DFT results

Within r2SCAN, monoclinic InAl2GaN2Sb2 [Pm] is found to have an average N-site bond length (4 nearest neighbors) of 2.052 angstrom.
monoclinic InGa2NAs2 [Cm] was studied in r2SCAN, where its average N-site bond length (4 nearest neighbors) equals 2.103 angstrom.
KZrNO5 [C2/c] was studied in r2SCAN, where its average N-site bond length (4 nearest neighbors) equals 1.386 angstrom.